When hole carriers in stillwellite-type BaBAsO₅ is calculated with HSE06+SOC, the thermoelectric power at 300 K and a carrier density of 1e+18 cm⁻³ is 687 μV/K, the thermoelectric power at 300 K and a carrier density of 1e+19 cm⁻³ is 488 μV/K, the thermoelectric power at 300 K and a carrier density of 1e+20 cm⁻³ is 291 μV/K and the thermoelectric power at 300 K and a carrier density of 1e+21 cm⁻³ is 86 μV/K.

We ran DFT (r2SCAN) on stumpflite (PtSb) and found that its 1D u_rms(Pt) at 298 K is 0.102 Å and its 1D u_rms(Sb) at 298 K is 0.089 Å.